Calculated properties

- Ni2PdHfGe2 (P4mm), +3% (001) biaxial strain: WC D(E) averaged from about 0.2 eV below to about 0.2 eV above EF 0.937 states/eV per atom
- TaNi6In (P4/mmm): MS0 D(E) averaged from about 0.2 eV below to about 0.2 eV above EF 0.262 states/eV per atom
- MoReS3Te (P3m1), P = 6 GPa: HSE06+D3(BJ) D(E) averaged from about 0.2 eV below to about 0.2 eV above EF 0.259 states/eV per atom
- Zr5Ru3 (P4/mmm): PBEsol D(E) averaged from about 0.2 eV below to about 0.2 eV above EF 0.708 states/eV per atom
- ω-titanium, -1.5% uniaxial deformation along [0001]: HSE06 D(E) averaged from about 0.2 eV below to about 0.2 eV above EF 0.374 states/eV per atom, mean Fermi speed 2.133 10⁵ m/s, energy difference ΔE with respect to the unstrained lattice 3.457 meV per atom, uniaxial tensile stress (negative in compression) -4.735 GPa
- GaZn2Ti3 (P4/mmm), -0.75% (001) biaxial strain: r2SCAN D(E) averaged from about 0.2 eV below to about 0.2 eV above EF 0.894 states/eV per atom, energy difference ΔE with respect to the unstrained lattice 0.616 meV per atom, average in-plane stress (tensile positive) -0.996 GPa
- Ru2NbZr (Fm-3m): PBEsol+SOC D(E) averaged from about 0.2 eV below to about 0.2 eV above EF 0.957 states/eV per atom, mean Fermi speed 3.458 10⁵ m/s
- Sn2Se3 (R-3m): HSE06 D(E) averaged from about 0.2 eV below to about 0.2 eV above EF 0.327 states/eV per atom
- MoRu3RhAl3 (Amm2): rSCAN D(E) averaged from about 0.2 eV below to about 0.2 eV above EF 0.217 states/eV per atom
- Si4GeSn3 (P2), -1.2% uniaxial deformation along [001]: PBEsol D(E) averaged from about 0.2 eV below to about 0.2 eV above EF 0.042 states/eV per atom, energy difference ΔE with respect to the unstrained lattice 0.838 meV per atom, uniaxial tensile stress (negative in compression) -0.866 GPa
- AlCuSc2 (P4/mmm): AM05 D(E) averaged from about 0.2 eV below to about 0.2 eV above EF 0.691 states/eV per atom, mean Fermi speed 3.117 10⁵ m/s
- SnNiTe2 (R-3m): rSCAN D(E) averaged from about 0.2 eV below to about 0.2 eV above EF 0.665 states/eV per atom, mean Fermi speed 6.800 10⁵ m/s